Computed values

At the transition-state theory on rev-vdW-DF2 level, an isolated Sn adatom on the clean, Ti-terminated TiN(111) surface (remark: the same calculation in r2SCAN+rVV10 missed its lab check on barriers; the program warned about an electronic state) shows a rate per path of hopping in the easiest direction (25 °C) of 1.3e+10 s⁻¹ and a rate per path of hopping in the easiest direction (100 °C) of 3.4e+10 s⁻¹. At the transition-state theory on r²SCAN+rVV10 with RPBE's prefactor level, a S adatom on Ni(100) (remark: this method missed its lab check on barriers) shows a rate per path of hopping in the easiest direction (25 °C) of 1.3e-06 s⁻¹, a rate per path of hopping in the easiest direction (100 °C) of 0.0072 s⁻¹, a rate per path of hopping in the easiest direction (250 °C) of 130 s⁻¹ and a rate per path of hopping in the easiest direction (400 °C) of 30000 s⁻¹. At the transition-state theory on PBEsol level, a single Pb adatom on Rh(111) (remark: the same calculation in r2SCAN+rVV10 missed its lab check on barriers) shows a rate per path of hopping in the easiest direction (25 °C) of 3.4e+10 s⁻¹. At the transition-state theory on rev-vdW-DF2 level, a single Pt adatom on bare MgO(100) (remark: the same calculation in r2SCAN+rVV10 missed its lab check on barriers; the prefactor is assumed, and may be tenfold off) shows a rate per path of hopping in the easiest direction (25 °C) of 0.00027 s⁻¹, a rate per path of hopping in the easiest direction (100 °C) of 0.66 s⁻¹, a rate per path of hopping in the easiest direction (250 °C) of 5200 s⁻¹ and a rate per path of hopping in the easiest direction (400 °C) of 790000 s⁻¹. According to transition-state theory on HSE06//r²SCAN+rVV10 with r²SCAN+rVV10's prefactor, a lone Zr adatom on bare anatase TiO2(101) (remark: the same calculation in r2SCAN+rVV10 missed its lab check on barriers; the adatom is metastable, as it's lower once it enters or rearranges the surface; the program warned about an electronic state) has a rate per path of hopping in the easiest direction (25 °C) of 1.5e-14 s⁻¹, a rate per path of hopping in the easiest direction (100 °C) of 3.2e-09 s⁻¹, a rate per path of hopping in the easiest direction (250 °C) of 0.0038 s⁻¹ and a rate per path of hopping in the easiest direction (400 °C) of 8.7 s⁻¹. At the transition-state theory on rev-vdW-DF2 with r²SCAN+rVV10's prefactor level, an isolated Ge adatom on the clean, W-terminated WC(0001) surface (remark: the same calculation in r2SCAN+rVV10 missed its lab check on barriers) shows a rate per path of hopping in the easiest direction (25 °C) of 1.8e+06 s⁻¹, a rate per path of hopping in the easiest direction (100 °C) of 3.1e+07 s⁻¹, a rate per path of hopping in the easiest direction (250 °C) of 7.9e+08 s⁻¹ and a rate per path of hopping in the easiest direction (400 °C) of 4.7e+09 s⁻¹. At the transition-state theory on r²SCAN+rVV10 with PBEsol's prefactor level, a single Cu adatom on one layer of pseudomorphic Ru on W(110) (remark: not checked against measurements; the search for paths was incomplete; a lower route may have been missed; the slab's magnetism may be an artefact; the clean slab's structure differs between functionals; the added element's arrangement is assumed) shows a rate per path of hopping in the easiest direction (25 °C) of 4.4 s⁻¹, a rate per path of hopping in the easiest direction (100 °C) of 1100 s⁻¹, a rate per path of hopping in the easiest direction (250 °C) of 620000 s⁻¹ and a rate per path of hopping in the easiest direction (400 °C) of 2e+07 s⁻¹. At the transition-state theory on r²SCAN+rVV10 level, a single Nb atom adsorbed on clean NiAl(110) (remark: this method missed its lab check on barriers) shows a rate per path of hopping in the easiest direction (25 °C) of 13000 s⁻¹, a rate per path of hopping in the easiest direction (100 °C) of 880000 s⁻¹, a rate per path of hopping in the easiest direction (250 °C) of 1e+08 s⁻¹ and a rate per path of hopping in the easiest direction (400 °C) of 1.5e+09 s⁻¹. At the transition-state theory on r²SCAN+rVV10 level, an isolated W adatom on Pt(111) covered with 0.25 ML of S (remark: not checked against measurements; it has partly or wholly broken a bond of the surface; the program warned about an electronic state; the added element's arrangement is assumed; the prefactor is assumed, and may be tenfold off) shows a rate per path of hopping in the easiest direction (25 °C) of 0.0038 s⁻¹, a rate per path of hopping in the easiest direction (100 °C) of 5.4 s⁻¹, a rate per path of hopping in the easiest direction (250 °C) of 23000 s⁻¹ and a rate per path of hopping in the easiest direction (400 °C) of 2.6e+06 s⁻¹. At the transition-state theory on RPBE with r²SCAN+rVV10's prefactor level, an isolated Co adatom on Cu(111) with 25% Sb in the top layer (remark: not checked against measurements; the added element's arrangement is assumed) shows a rate per path of hopping in the easiest direction (25 °C) of 6.3e+07 s⁻¹, a rate per path of hopping in the easiest direction (100 °C) of 5.2e+08 s⁻¹, a rate per path of hopping in the easiest direction (250 °C) of 5.8e+09 s⁻¹ and a rate per path of hopping in the easiest direction (400 °C) of 2.2e+10 s⁻¹. According to transition-state theory on HSE06//r²SCAN+rVV10, a single Cl adatom on monolayer 1T-HfS2 (remark: the same calculation in r2SCAN+rVV10 missed its lab check on barriers; the prefactor is assumed, and may be tenfold off) has a rate per path of hopping in the easiest direction (25 °C) of 2.1e+09 s⁻¹, a rate per path of hopping in the easiest direction (100 °C) of 1.3e+10 s⁻¹, a rate per path of hopping in the easiest direction (250 °C) of 1.2e+11 s⁻¹ and a rate per path of hopping in the easiest direction (400 °C) of 4.1e+11 s⁻¹. According to transition-state theory on PBEsol with r²SCAN+rVV10's prefactor, one C adatom on a single-layer h-BN sheet (remark: the same calculation in r2SCAN+rVV10 missed its lab check on barriers; the adatom is metastable, as it's lower once it enters or rearranges the surface; assumes that the spin changes freely along the path) has a rate per path of hopping in the easiest direction (25 °C) of 91000 s⁻¹, a rate per path of hopping in the easiest direction (100 °C) of 3.2e+06 s⁻¹, a rate per path of hopping in the easiest direction (250 °C) of 1.7e+08 s⁻¹ and a rate per path of hopping in the easiest direction (400 °C) of 1.6e+09 s⁻¹. At the transition-state theory on rev-vdW-DF2 with r²SCAN+rVV10's prefactor level, Cu₁ on 1.5% biaxially strained (tensile) monolayer WSe2 (remark: the same calculation in r2SCAN+rVV10 missed its lab check on barriers; only a scale, as the barrier is under 3 kT) shows a rate per path of hopping in the easiest direction (400 °C) of 3.4e+11 s⁻¹. At the transition-state theory on PBEsol level, a Pt adatom on Hf(0001) (remark: the same calculation in r2SCAN+rVV10 missed its lab check on barriers) shows a rate per path of hopping in the easiest direction (25 °C) of 1.4e+06 s⁻¹, a rate per path of hopping in the easiest direction (100 °C) of 2.4e+07 s⁻¹, a rate per path of hopping in the easiest direction (250 °C) of 6.3e+08 s⁻¹ and a rate per path of hopping in the easiest direction (400 °C) of 3.8e+09 s⁻¹. At the transition-state theory on RPBE with rev-vdW-DF2's prefactor level, a single Ga adatom on bare RuAl(110) (remark: the same calculation in r2SCAN+rVV10 missed its lab check on barriers) shows a rate per path of hopping in the easiest direction (25 °C) of 300000 s⁻¹, a rate per path of hopping in the easiest direction (100 °C) of 9.2e+06 s⁻¹, a rate per path of hopping in the easiest direction (250 °C) of 4.5e+08 s⁻¹ and a rate per path of hopping in the easiest direction (400 °C) of 3.9e+09 s⁻¹. At the transition-state theory on r²SCAN+rVV10 level, a single W adatom on 1 ML pseudomorphic Rh/Ir(111) (remark: not checked against measurements; the program warned about an electronic state; the added element's arrangement is assumed) shows a rate per path of hopping in the easiest direction (25 °C) of 1000 s⁻¹, a rate per path of hopping in the easiest direction (100 °C) of 79000 s⁻¹, a rate per path of hopping in the easiest direction (250 °C) of 1.1e+07 s⁻¹ and a rate per path of hopping in the easiest direction (400 °C) of 1.8e+08 s⁻¹. According to transition-state theory on r²SCAN+rVV10, an isolated Na adatom on single-layer MoTe2 (remark: this method missed its lab check on barriers; only a scale, as the barrier is under 3 kT) has a rate per path of hopping in the easiest direction (25 °C) of 2.5e+11 s⁻¹, a rate per path of hopping in the easiest direction (100 °C) of 3.7e+11 s⁻¹, a rate per path of hopping in the easiest direction (250 °C) of 5.9e+11 s⁻¹ and a rate per path of hopping in the easiest direction (400 °C) of 7.6e+11 s⁻¹. According to transition-state theory on RPBE with r²SCAN+rVV10's prefactor, an O adatom on Au(111) (remark: the same calculation in r2SCAN+rVV10 missed its lab check on barriers) has a rate per path of hopping in the easiest direction (25 °C) of 350000 s⁻¹, a rate per path of hopping in the easiest direction (100 °C) of 1e+07 s⁻¹, a rate per path of hopping in the easiest direction (250 °C) of 5e+08 s⁻¹ and a rate per path of hopping in the easiest direction (400 °C) of 4.2e+09 s⁻¹. At the transition-state theory on PBEsol with r²SCAN+rVV10's prefactor level, a single Au atom adsorbed on Ru(0001) at a biaxial strain of −1.5% (remark: not checked against measurements) shows a rate per path of hopping in the easiest direction (25 °C) of 1.5e+10 s⁻¹ and a rate per path of hopping in the easiest direction (100 °C) of 3.5e+10 s⁻¹. According to transition-state theory on r²SCAN+rVV10 with PBEsol's prefactor, a single Cu adatom on Al(111) with Mn in a quarter of its top layer (remark: not checked against measurements; the adatom is metastable, as it's lower once it enters or rearranges the surface; the adatom is partly embedded, or the surface buckles under it; the added element's arrangement is assumed; only a scale, as the barrier is under 3 kT) has a rate per path of hopping in the easiest direction (25 °C) of 1.1e+12 s⁻¹, a rate per path of hopping in the easiest direction (100 °C) of 1.5e+12 s⁻¹, a rate per path of hopping in the easiest direction (250 °C) of 2.2e+12 s⁻¹ and a rate per path of hopping in the easiest direction (400 °C) of 2.7e+12 s⁻¹. At the transition-state theory on RPBE with r²SCAN+rVV10's prefactor level, a single Au adatom on Mo(110) under 1.5% of biaxial compression (remark: not checked against measurements) shows a rate per path of hopping in the easiest direction (25 °C) of 8e+08 s⁻¹, a rate per path of hopping in the easiest direction (100 °C) of 3e+09 s⁻¹ and a rate per path of hopping in the easiest direction (250 °C) of 1.3e+10 s⁻¹. At the transition-state theory on HSE06//r²SCAN+rVV10 with r²SCAN+rVV10's prefactor level, one F adatom on adsorbate-free wurtzite ZnO(10-10) (remark: the same calculation in r2SCAN+rVV10 missed its lab check on barriers; the program warned about an electronic state) shows a rate per path of hopping in the easiest direction (25 °C) of 2e+06 s⁻¹, a rate per path of hopping in the easiest direction (100 °C) of 4.3e+07 s⁻¹, a rate per path of hopping in the easiest direction (250 °C) of 1.4e+09 s⁻¹ and a rate per path of hopping in the easiest direction (400 °C) of 9.9e+09 s⁻¹. According to transition-state theory on PBEsol with r²SCAN+rVV10's prefactor, a Hf adatom on Zn(0001) (remark: the same calculation in r2SCAN+rVV10 missed its lab check on barriers) has a rate per path of hopping in the easiest direction (25 °C) of 0.052 s⁻¹, a rate per path of hopping in the easiest direction (100 °C) of 32 s⁻¹, a rate per path of hopping in the easiest direction (250 °C) of 47000 s⁻¹ and a rate per path of hopping in the easiest direction (400 °C) of 2.7e+06 s⁻¹. According to transition-state theory on r²SCAN+rVV10, an individual Ag adatom on Ta(110) at +1.5% (tensile) in-plane biaxial strain (remark: not checked against measurements) has a rate per path of hopping in the easiest direction (25 °C) of 1.2e+07 s⁻¹, a rate per path of hopping in the easiest direction (100 °C) of 1.1e+08 s⁻¹, a rate per path of hopping in the easiest direction (250 °C) of 1.5e+09 s⁻¹ and a rate per path of hopping in the easiest direction (400 °C) of 6.5e+09 s⁻¹.